Computed values

Compound	Symmetry	Functional	Remark	Maximum zone-center phonon frequency (no LO-TO splitting) [cm⁻¹]
orthorhombic Mg₃HgS₂Se₂	Cmm2	PET-OMat-S (machine-learned potential)	without LO-TO splitting	318